Simulation summary

1. C49 titanium disilicide (space group Cmcm, No. 63), As interstitial: r2SCAN volume occupied by a single inserted As atom 31.1 Å3, change in total magnetic moment of the cell on adding one As atom 0.00 Bohr magnetons
2. Ba4In2Se5Te2 (space group Pnma, No. 62): r2SCAN+rVV10 crystal density 4.72 g/cm^3, energy relative to competing phases 194 meV atom⁻¹, E_coh 4.05 eV atom⁻¹
3. Heusler Pd2SnTi (space group Fm-3m, No. 225): r2SCAN atomic volume 16.5 Å3/atom
4. Ba24CGe7O40 (space group I-4m2, No. 119): r2SCANh crystal density 6.05 g/cm^3, energy relative to competing phases 14 meV atom⁻¹
5. ordered Sn0.75Ge0.25Te (space group R3m, No. 160): r2SCANh ΔHf -0.19 eV atom⁻¹
6. AsKMgO4 (space group R-3, No. 148): r2SCAN total magnetic moment per atom 0.00 μB per atom
7. CdCN2 (space group I-42d), (110) surface: r2SCAN+rVV10 surface energy 0.47 J m⁻²
8. Ti4Al (space group Imma), (103) surface: PBEsol surface energy 2.20 J m⁻²